Calculated properties

We ran LDA on a bilayer of α-In2Se3 (fourfold side up) on α-In2Se3 (fourfold side down) sliding from AbBcA BaCcB to AbBcA CbAaC stacking (under a vertical pressure of 1 GPa, sites lettered from the bottom, anions in capitals) (remark: not checked against measurements; a layer's own planes slip at some shifts, so it may keep its form only by symmetry) and found that its energy of a shear domain wall (Frenkel-Kontorova model) is 0.850 eV/nm, its energy of a tensile domain wall (Frenkel-Kontorova model) is 1.581 eV/nm and its width of a tensile domain wall (Frenkel-Kontorova model) is 4.65 nm.
We ran rev-vdW-DF2 on a bilayer of MoSSe (S-Mo-Se from the bottom) on MoSSe (Se-Mo-S from the bottom) sliding from AbA BcB to AbA CaC stacking (sites lettered from the bottom, anions in capitals) (remark: not checked against measurements; sensitive to the choice of valence shells) and found that its energy of a shear domain wall (Frenkel-Kontorova model) is 0.968 eV/nm, its energy of a tensile domain wall (Frenkel-Kontorova model) is 1.554 eV/nm and its width of a tensile domain wall (Frenkel-Kontorova model) is 5.90 nm.
When a parallel bilayer of WS2 sliding from AbA BcB to AbA CaC stacking (at +2% biaxial strain, sites lettered from the bottom, anions in capitals) is calculated with r2SCAN+rVV10 (remark: not checked against measurements), the energy of a shear domain wall (Frenkel-Kontorova model) is 0.926 eV/nm, the energy of a tensile domain wall (Frenkel-Kontorova model) is 1.488 eV/nm and the width of a tensile domain wall (Frenkel-Kontorova model) is 6.76 nm.
When a parallel-oriented MoS2 bilayer during a lateral shift of its top layer from AbA BcB to AbA CaC stacking (at +4% biaxial strain, sites lettered from the bottom, anions in capitals) is calculated with optB86b-vdW (remark: not checked against measurements; sensitive to the choice of valence shells), the energy of a shear domain wall (Frenkel-Kontorova model) is 0.872 eV/nm, the energy of a tensile domain wall (Frenkel-Kontorova model) is 1.419 eV/nm and the width of a tensile domain wall (Frenkel-Kontorova model) is 5.50 nm.
When 2L BN (parallel stacking, Ab Bc → Ab Ca sliding) (sites lettered from the bottom, anions in capitals) is calculated with optB86b-vdW (remark: not checked against measurements; sensitive to the choice of valence shells), the energy of a shear domain wall (Frenkel-Kontorova model) is 0.721 eV/nm, the energy of a tensile domain wall (Frenkel-Kontorova model) is 1.155 eV/nm and the width of a tensile domain wall (Frenkel-Kontorova model) is 10.83 nm.
We ran LDA on an antiparallel bilayer of ZrSe2 sliding from AbC AcB to AbC BaC stacking (under a vertical pressure of 4 GPa, sites lettered from the bottom, anions in capitals) (remark: not checked against measurements) and found that its energy of a shear domain wall (Frenkel-Kontorova model) is 1.013 eV/nm, its energy of a tensile domain wall (Frenkel-Kontorova model) is 1.594 eV/nm and its width of a tensile domain wall (Frenkel-Kontorova model) is 4.19 nm.
When a 180°-twisted (antiparallel) PtS2 bilayer whose stacking slides from AbC AcB to AbC BaC (under a vertical pressure of 8 GPa, sites lettered from the bottom, anions in capitals) is calculated with r2SCAN+rVV10 (remark: not checked against measurements), the energy of a shear domain wall (Frenkel-Kontorova model) is 1.690 eV/nm, the energy of a tensile domain wall (Frenkel-Kontorova model) is 2.811 eV/nm and the width of a tensile domain wall (Frenkel-Kontorova model) is 2.92 nm.
We ran r2SCAN+rVV10 on a parallel bilayer of WSe2 sliding from AbA BcB to AbA CaC stacking (at -1% biaxial strain, sites lettered from the bottom, anions in capitals) (remark: not checked against measurements) and found that its energy of a shear domain wall (Frenkel-Kontorova model) is 0.915 eV/nm, its energy of a tensile domain wall (Frenkel-Kontorova model) is 1.440 eV/nm and its width of a tensile domain wall (Frenkel-Kontorova model) is 7.30 nm.
We ran optB86b-vdW on a 180°-twisted (antiparallel) SnSe2 bilayer whose stacking slides from AbC AcB to AbC BaC (sites lettered from the bottom, anions in capitals) (remark: not checked against measurements; sensitive to the choice of valence shells) and found that its energy of a shear domain wall (Frenkel-Kontorova model) is 0.804 eV/nm, its energy of a tensile domain wall (Frenkel-Kontorova model) is 1.303 eV/nm and its width of a tensile domain wall (Frenkel-Kontorova model) is 4.92 nm.
We ran r2SCAN+rVV10 on a 180°-twisted (antiparallel) HfSe2 bilayer whose stacking slides from AbC AcB to AbC BaC (under a vertical pressure of 1 GPa, sites lettered from the bottom, anions in capitals) (remark: not checked against measurements) and found that its energy of a shear domain wall (Frenkel-Kontorova model) is 0.809 eV/nm, its energy of a tensile domain wall (Frenkel-Kontorova model) is 1.267 eV/nm and its width of a tensile domain wall (Frenkel-Kontorova model) is 6.04 nm.